Calculated properties

HSE06 on r²SCAN geometries run on non-crystalline Ga-Zn oxide of metal composition Ga:Zn = 2:1, Ga atom (bonded to 3 O and 1 H; to 4 O without the defect; 1.73 Å from the defect) at an O vacancy holding two H (charge 0; as two H on metals; the missing O was bonded to 3 Ga; nearest metals Ga at 1.8 Å, Ga at 2.1 Å, Ga at 2.2 Å, Zn at 3.4 Å and Ga at 3.5 Å) (remark: such values missed their lab check; a learned potential made the glass) finished: quadrupole interaction constant C_Q of the ⁷¹Ga nucleus = 29.4 MHz
DFT-HSE06 run on low quartz (O₂Si), hafnium replacing silicon complexed with copper at an interstitial site, charge 0, spin 1/2, about C1 symmetry, nucleus: O with 1 Si at 1.59 Å and 1 Hf at 1.93 Å, 4.04 Å from the atom with the most spin (remark: this charge is never the stable one) finished: net p-electron spin within the atom's projector augmented-wave sphere = 0.002 electrons
DFT-PBEsol run on AlNi₃ [No. 221], O atoms dispersed at random in the lattice interstices, 12.0 per 100 lattice sites, begun with parallel moments (remark: any ferromagnetism of this host is weak, and may not be real) finished: DOS at EF = 0.96 states/(eV atom)
HSE06 ΔSCF run on SiO2 on the polar faces of GaN, Ga atom (bonded to 2 N at 1.87 to 1.91 Å, 1 O at 1.93 Å and 1 F at 2.08 Å; bonded to the added F; 0.7 Å into the GaN from the interface at the Ga face (0001) of GaN) at an N vacancy with added F (charge +2; 1.4 Å into the GaN from the interface at the Ga face (0001) of GaN) in a stack (remark: atoms' shifts narrowly missed their lab check; one small model of the interface) finished: EB(Ga 2p, with defect) − EB(Ga 2p, same atom without defect) = 1.62 eV
rev-vdW-DF2 run on α-Al₂O₃(0001) (hydroxylated, 15.3 μ-OH/nm²), ordered monolayer of the aminosilane C15H36N2Si (O-H* + R-SiMe2(NMe2) → O-SiMe2R* + HNMe2, R = 11-aminoundecyl), 2.04 molecules per nm², 2 per cell (remark: this kind of calculation missed its lab check; such tilts were far too large) finished: average cant angle of the tails, measured from the surface normal = 60 degrees
LAK on r²SCAN geometries run on amorphous In-Ga-Zn oxide (In:Ga:Zn = 1:3:6), Ga atom (bonded to 4 O; 2.39 Å from the defect) at an O vacancy holding one H (charge +1; as H on metal; the missing O was bonded to 2 Ga and 2 Zn; nearest metals Zn at 1.8 Å, Ga at 1.9 Å, Ga at 2.4 Å, Zn at 2.4 Å and Ga at 3.5 Å) (remark: such values missed their lab check; a learned potential made the glass; the sign means little, as η is near 1) finished: quadrupole interaction constant C_Q of the ⁷¹Ga nucleus = -25.6 MHz
HISS run on silicon dangling bond back-bonded to three O atoms near the interface of nitrided SiO₂ on Si₀.₇₅Ge₀.₂₅(110) strained to the Si lattice, 6.1 Å into the amorphous SiO2 from interface 1, total charge 0, reaction: Si• + H2O → Si-OH + H (remark: one path at one site in one model; the bonds that change differ from those named; only one step of a longer route, starting from an intermediate; not checked against measurements) finished: saddle-point energy relative to the neutral dangling bond and H₂O at infinite separation = 0.45 eV
DFT-r2SCAN run on a-In–Ga–Zn–O with cation ratio In:Ga:Zn = 1:2:1, O atom (bonded to 2 In and 1 Ga; 3.90 Å from the defect) at an O vacancy with one H 3.9 Å away (charge -1; as H on metal; the missing O was bonded to 2 Ga and 1 Zn; the metals nearest to the vacant site are Ga at 1.3 Å, Ga at 2.1 Å, In at 2.1 Å, Ga at 3.3 Å and Ga at 3.4 Å) (remark: such values missed their lab check; a learned potential made the glass; metals trap two of the electrons, and in HSE06 such forms are almost never as stable as charge +1) finished: ¹⁷O QCC (C_Q) = 5.41 MHz, EFG tensor asymmetry = 0.52
DFT-r2SCAN run on BAs (F-43m) with S on 3.12% of the As sites (1.1×10²¹ cm⁻³), periodic array of neutral dopants, at the undoped r2SCAN lattice, no spin-orbit coupling (remark: not checked against measurements) finished: free-electron density normalized to the dopant density (n/N_dop) = 1
DFT-r2SCAN run on wurtzite AlN [P63mc], Ti on Al's site next to interstitial H, charge -1, Cs symmetry, local vibrational mode: the 3rd highest of 3 finished: harmonic frequency shift on replacing the defect's hydrogen with deuterium = -322.0 cm^-1, harmonic H/D frequency ratio with the defect's H replaced by D = 1.352
optB86b-vdW on r²SCAN geometries run on IrSi [No. 62], vacancy-assisted rhodium migration, starting from Rh on Si's site and a vacancy of Si, whose lowest pair has Rh moved to Ir's site, axes b < a < c (remark: not checked against measurements; the host rearranges differently round the pair and the lone vacancy) finished: vacancy–solute binding energy, positive for attraction = 0.60 eV
r²SCAN on HSE06 geometries run on monoclinic HfO₂ [No. 14], niobium replacing hafnium, charge 0, spin 1/2, about C1 symmetry, nucleus: Nb with 7 O at 2.00 to 2.26 Å, part of the defect and with the most spin finished: N↑ − N↓ in the atom's Voronoi cell = 0.752 electrons
DFT-PBEsol run on anatase TiO2 with 1 La for Ti and 1 Cl for O in 16 formula units, lowest arrangement found, stress-free, space group P1, the ideal anatase cell's axes a ≤ b (remark: not checked against measurements; includes local shifts around the defects) finished: mean polar displacement Δ_Ti along a = 0.000 angstrom, mean Ti polar displacement ⟨ub⟩ = 0.046 angstrom, mean Ti polar displacement ⟨uc⟩ = 0.059 angstrom
harmonic transition-state theory on optB88-vdW//rev-vdW-DF2 run on reaction Cu(acac)* + H* → Cu* + Hacac* on Al/Cu-terminated η2-CuAl(001) (axes b < c < a), Hacac: acetylacetone (enol), acac: acetylacetonate (remark: the same calculation in rev-vdW-DF2 missed its lab check on barriers; the saddle is only one stage's, and another may be higher; DFT didn't follow the whole path) finished: common logarithm of the rate constant of the forward reaction in s⁻¹ per site, at 200 °C and unit coverages = -5.5, common logarithm of the rate constant of the forward reaction in s⁻¹ per site, at 300 °C and unit coverages = -2.3, common logarithm of the rate constant of the forward reaction in s⁻¹ per site, at 400 °C and unit coverages = 0.0, log10 of the reverse rate constant in s⁻¹ at 300 °C, per site at unit coverages = 2.2
binary-encounter-Bethe (BEB) theory on G0W0 levels//ωB97X-D3(BJ) run on gaseous Ru(OMe)2, name: dimethoxoruthenium (remark: not checked against measurements) finished: Maxwellian electron-impact ionization rate coefficient at Te = 2 eV = 6.2e-16 m³/s, Maxwellian electron-impact ionization rate coefficient at Te = 3 eV = 4.3e-15 m³/s, Maxwellian electron-impact ionization rate coefficient at Te = 5 eV = 2.5e-14 m³/s, Maxwellian electron-impact ionization rate coefficient at Te = 10 eV = 1.2e-13 m³/s
rev-vdW-DF2 run on HF adsorbed on Si-terminated Mo₃Si(110) precovered with 17.7 F per nm², 1.35 nm² cell (remark: the surface itself rearranges) finished: Bader charge on the adsorbate (net) = 0.00 e, work-function difference between the surface with and without the adsorbate = 0.31 eV, wavenumber of the stiffest harmonic adsorbate mode = 3858 cm^-1
r²SCAN-D4/SMD//B3LYP-D4 run on wet-chemical Si-Si bond oxidation by aqueous peracetic acid in a SiF₃-Si(OH)₃ cluster representing silicon, 3 further explicit waters, etchant at 1 mol/L, multistep oxidation (remark: this method missed its lab check) finished: Gibbs free energy of association of the separated reactants into the reactant complex at 25 °C = 3.9 kJ mol⁻¹, first transition-state free energy with respect to infinitely separated reactants (silicon–oxygen bond formation and hydrogen transfer, 25 °C) = 13.8 kJ mol⁻¹, ΔG(INT) vs. separated reactants (adduct, 25 °C) = -3.6 kJ mol⁻¹, Gibbs free energy of TS2 (Si–O formation, Si–Si and O–O cleavage, H transfer) relative to the separated reactants at 25 °C = -12.9 kJ mol⁻¹, Gibbs energy ΔG of the post-reactive complex relative to the reactants at infinite separation (25 °C) = -569.9 kJ mol⁻¹
DFT-r2SCAN run on reconstructed amorphous InGaZnO₄ with OH, then OH replaced by Cl at 5.2 per nm², recoil ejection of GaCl from the surface, kick along the outward normal to the group GaCl as a whole with ligands that it shared with its neighbours, which has 3 Ga-O and 1 Cl-In bonds to the surface and whose Ga lies 3.27 Å below the highest atom, 1.16 nm² cell at 0 K (remark: a learned potential made the glass; on a coarse k-mesh that may miss the band edges) finished: calculated Eg (slab, before recoil) = 2.22 eV
optB88-vdW//rev-vdW-DF2 run on H-elimination step cyclo[CH₂CH₂CH₂CH₂CH]* → cyclo[CH₂CH₂CH₂CHCH]* + H* on an Rh(100) slab (remark: the same calculation in rev-vdW-DF2 missed its lab check) finished: energy barrier for the surface reaction from the adsorbed initial state = 0.27 eV
r²SCAN+rVV10 run on one O atom on defective freestanding ML 1H-WSe₂ (single Se vacancy in the top plane), where it lands from above finished: guest height above the sheet's central plane = 0.99 angstrom, net atomic charge of O from Bader analysis = -1.11 e, m_O within the PAW augmentation sphere = 0.00 Bohr magnetons, d_min(guest O–sheet W) = 2.07 angstrom, largest shift in position of a sheet atom = 0.03 angstrom, total magnetic moment μ_tot (spin contribution) = 0.00 Bohr magnetons
ωB97M-V/SMD//B3LYP-D4 run on the aqueous oxidation of the Si-Si bond of Si(SiH3)3-SiH3 (a cluster model of silicon) by H2SO5, 3 further explicit waters, etchant at 1 mol/L, its parts already together, one-step oxidation (remark: this method missed its lab check) finished: Gibbs free energy of activation ΔG‡ at 25 °C for the greatest climb from the reactants or any previously reached minimum = 132.6 kJ mol⁻¹, decadic logarithm of the Eyring–Polanyi rate per bond in s⁻¹ at 25 °C with the pre-formed etchant complex at 1 mol dm⁻³ = -10.4
rev-vdW-DF2 run on H in a subsurface interstitial site of TiN(100), the most weakly bound atom of an adsorbed layer of 9.8 H atoms/nm² (7 per cell), with the others left on the surface, most stable site up to 2.15 Å deep (remark: this method missed its lab check on pure metals; metastable, as a structure with two adatoms bonded lies lower; reference state: metastable, as a structure with two adatoms bonded lies lower) finished: relative energy vs. surface H = 0.86 eV
DFT-HSE06 run on α-Bi₂Te₃, tin replacing tellurium, on the 6c site with 3 Bi + 2 Te neighbours at a mean 3.36 Å finished: nearest-neighbour distance dNN of Sn (neighbour: Bi), charge -2 = 3.05 angstrom, magnitude of the Sn displacement from its lattice site for defect charge -2 = 0.45 angstrom
harmonic transition-state theory on optB88-vdW//rev-vdW-DF2 run on the reaction Ti(N(CH3)2)3(Cp)* → Ti(CH3NCH2)(N(CH3)2)2(Cp)* + H* on Si-terminated C54-TiSi2(111) precovered with 8.8 Si per nm², 1.82 nm² cell (remark: the same calculation in rev-vdW-DF2 missed its lab check on clean surfaces' barriers; the barrier may be too high, as the path starts above the reactants' lowest state; the search may have missed a lower arrangement of the layer; may be too fast, as any rise to the separated fragments isn't counted) finished: 200 °C forward rate constant, log10(k/s⁻¹) = 4.6, 300 °C forward rate constant, log10(k/s⁻¹) = 6.2, 400 °C forward rate constant, log10(k/s⁻¹) = 7.4, log10 γ at 300 °C, γ = reaction probability per gas-surface collision = -1.3